Calculated properties

1. ReMoO6, sheet: r2SCAN average DOS within approximately ±0.2 eV of the Fermi level 0.171 states/eV per atom
2. CuNi2O3 in C2/m: PBEsol V/N 9 Å3/atom
3. HgLaNiSi in Cmmm, under biaxial strain of +2% in the (001) plane: revPBE average DOS within approximately ±0.2 eV of the Fermi level 0.704 states/eV per atom
4. HfO8TiZr2 in Cm, under biaxial strain of -0.75% in the (010) plane: r2SCAN lattice parameter along the a axis 11.03 Å, b lattice parameter 3.979 Å, unit-cell edge length c 7.827 Å, mass density 5.549 g/cc, avg. NN distance rNN 2.001 Å, distance from titanium to the closest atom in its first coordination shell 1.910 Å
5. MoP3TaW in P3m1: RPBE average DOS within approximately ±0.4 eV of the Fermi level 0.413 states/eV per atom
6. HfN2Zr in P-6m2, under biaxial strain of +0.8% in the (0001) plane: PET-OMAD-S (machine-learned potential) ΔE vs. the undeformed cell 2.405 meV per atom, mean in-plane normal stress in the tension-positive convention 4.155 GPa
7. GaLaTe3 in P3m1: PBE+D3(BJ) V/N 34 Å3/atom
8. GeNiPdSi in Pm: r²SCAN+rVV10 average DOS within approximately ±0.4 eV of the Fermi level 0.271 states/eV per atom